DFT results

We ran r²SCAN on AuAg8Mg2 (C2/m) and found that its avg. Bader vol. (Mg) is 6.3 Å³, its avg. Bader vol. (Ag) is 19.9 Å³ and its avg. Bader vol. (Au) is 20.2 Å³.
We ran r²SCAN on RuNi3Y2 (R-3m) and found that its avg. Bader vol. (Y) is 14.4 Å³, its avg. Bader vol. (Ni) is 15.1 Å³ and its avg. Bader vol. (Ru) is 20.0 Å³.
When GaRhCoMn (F-43m) is calculated with r²SCAN, the avg. Bader vol. (Mn) is 10.3 Å³, the avg. Bader vol. (Co) is 12.2 Å³, the avg. Bader vol. (Rh) is 17.1 Å³ and the avg. Bader vol. (Ga) is 11.8 Å³.
When Cu3P4S3I3 (Pnma) is calculated with r2SCAN+rVV10, the avg. Bader vol. (Cu) is 15.9 Å³, the avg. Bader vol. (P) is 19.2 Å³, the avg. Bader vol. (S) is 28.6 Å³ and the avg. Bader vol. (I) is 40.5 Å³.
We ran r²SCAN on PtTiCa (P4/nmm) and found that its avg. Bader vol. (Ca) is 15.9 Å³, its avg. Bader vol. (Ti) is 11.7 Å³ and its avg. Bader vol. (Pt) is 40.5 Å³.
When Hf2RuIr (P4/mmm) is calculated with r²SCAN, the avg. Bader vol. (Hf) is 12.6 Å³, the avg. Bader vol. (Ru) is 20.8 Å³ and the avg. Bader vol. (Ir) is 22.5 Å³.
When Ni14NbHf (P4/mmm) is calculated with r²SCAN, the avg. Bader vol. (Hf) is 11.6 Å³, the avg. Bader vol. (Nb) is 12.2 Å³ and the avg. Bader vol. (Ni) is 11.4 Å³.
When PtAl3 (P21/m) is calculated with r²SCAN, the avg. Bader vol. (Pt) is 36.5 Å³ and the avg. Bader vol. (Al) is 9.6 Å³.
We ran r²SCAN on Ti10Si3As3 (P-62m) and found that its avg. Bader vol. (Ti) is 11.6 Å³, its avg. Bader vol. (Si) is 22.1 Å³ and its avg. Bader vol. (As) is 22.2 Å³.
When Y4AsP2S (P2/m) is calculated with r²SCAN, the avg. Bader vol. (Y) is 15.2 Å³, the avg. Bader vol. (As) is 32.5 Å³, the avg. Bader vol. (P) is 30.7 Å³ and the avg. Bader vol. (S) is 28.8 Å³.
We ran r²SCAN on Pd4Y3P4 (Immm) and found that its avg. Bader vol. (Y) is 14.4 Å³, its avg. Bader vol. (Pd) is 17.4 Å³ and its avg. Bader vol. (P) is 19.6 Å³.
When C7H5ClO2Ru (P21/c) is calculated with r2SCAN+rVV10, the avg. Bader vol. (Ru) is 15.2 Å³, the avg. Bader vol. (H) is 5.8 Å³, the avg. Bader vol. (C) is 10.7 Å³, the avg. Bader vol. (O) is 19.3 Å³ and the avg. Bader vol. (Cl) is 33.0 Å³.